[optB88-vdW] Ag₂CuAsS₄ (space group I4̄), Pb_Ag defect (site 1 of 2), on 1 of 8 sublattice sites (remark: doubtful: it includes the strain energy of another functional's geometry): ΔE_sub = 0.1 eV
[r²SCAN+rVV10] Nb₂O₂F₃ (space group C2/c), (001) surface plane, thickness t = 13.4 Å: surface energy = 1.2 J/m²
[SOGGA] InGaSTe, Te_S⁰ defect in a sheet, periodic cell with 36 atoms (remark: doubtful): valence band maximum below the vacuum level = 5.8 eV
[HSE06] Rb₃As₂ (space group C2/c), (110) surface plane, thickness t = 12.6 Å (remark: doubtful: it includes the strain energy of another functional's geometry): surface energy = 0.2 J/m²
[LDA] D022 VPt₃: density of electronic states g(E) within roughly 0.4 eV on either side of the Fermi level = 0.977 states/eV per atom, DOS spin polarization near EF = 15.87 %, largest single-site spin moment (m_max) = 0.518 μB; vs expt.: VPt3 (phase not stated): ordered moment 1 μB (for V, 1.7 K, atomically ordered)
[LDA] Zr₂TiTe₆ (space group C2/m), sheet, thickness 1 layer: calculated energy gap = 0.0 eV
[r2SCAN] CsLaTe₂ (space group R3̄m), (112̄0) surface plane, thickness t = 7.0 Å: electron affinity = 2.6 eV
[r²SCAN+SOC] SrTiSn₃ (space group P6₃/mmc), (112̄0) surface plane, thickness t = 13.8 Å (remark: doubtful: it includes the strain energy of another functional's geometry): surface energy = 1.0 J/m²
[PBEsol+D3(BJ)] rhombohedral KO₃I (space group R3m), (112̄0) surface plane, thickness t = 9.2 Å: calculated energy gap = 3.0 eV; vs expt.: bulk KO3I (P1): optical gap 4.02 eV (single crystal, 298 K, optical absorption edge)
[MS2] LiMgPdSn (space group F4̄3m): density of electronic states g(E) within roughly 0.4 eV on either side of the Fermi level = 0.264 states/eV per atom
[LDA] Ti₃C₂Si MAX phase, Al_Ti defect (6-fold site), on 1 of 24 sublattice sites (remark: doubtful: it includes the strain energy of another functional's geometry): ΔE_sub = 3.0 eV
[HSE06] La₅Ag₂Sb (space group I4/mcm), Nᵢ⁰ defect, periodic cell with 32 atoms: density of electronic states g(E) within roughly 0.4 eV on either side of the Fermi level = 0.907 states/eV per atom